First-principles data

According to r²SCAN+rVV10, a vacuum-separated ZrO2 (-111) slab containing 5 cation layers and constructed from the monoclinic structure (space group P21/c) (after adsorption of 2 H2O per 44 Å² on each of the two surfaces) (remark: not checked against measurements) has an ECoN in cation layer 1 from the surface (mean of both sides) of 6.5, an ECoN in cation layer 2 from the surface (mean of both sides) of 6.7 and an ECoN in cation layer 3 from the surface (mean of both sides) of 6.7.
According to r²SCAN+rVV10, a free-standing (011) film of 12 cation layers cut from polar orthorhombic (Pca21) Hf0.5Zr0.5O2 (polar axis c, Hf and Zr in alternate planes, with 1 × (OH⁻ added on the positive face and H⁺ added on the negative face) per 37 Å² cell) (remark: not checked against measurements) has an effective CN in cation plane 1, counted from the surface toward which the polarization points of 5.6, an effective CN in cation plane 2, counted from the surface toward which the polarization points of 6.5, an effective CN in cation plane 3, counted from the surface toward which the polarization points of 6.8, an effective CN in cation plane 4, counted from the surface toward which the polarization points of 6.7, an effective CN in cation plane 5, counted from the surface toward which the polarization points of 6.8 and an effective CN in cation plane 6, counted from the surface toward which the polarization points of 6.8.
According to r²SCAN+rVV10, a free-standing (100) film of 6 cation layers cut from non-polar orthorhombic (Pbcn) HfO2 (indexed on a 4.9 × 5.7 × 5.2 Å cell, at -1.5% biaxial strain, bare) (remark: not checked against measurements) has an ECoN in cation layer 1 from the surface (mean of both sides) of 4.7, an ECoN in cation layer 2 from the surface (mean of both sides) of 5.9 and an ECoN in cation layer 3 from the surface (mean of both sides) of 5.9.
According to r²SCAN+rVV10, a free-standing (100) film of 8 cation layers cut from α-PbO2-type (Pbcn) TiO2 (indexed on a 4.5 × 5.5 × 4.9 Å cell, bare) (remark: not checked against measurements) has an ECoN in cation layer 1 from the surface (mean of both sides) of 4.5, an ECoN in cation layer 2 from the surface (mean of both sides) of 5.8, an ECoN in cation layer 3 from the surface (mean of both sides) of 5.65 and an ECoN in cation layer 4 from the surface (mean of both sides) of 5.6.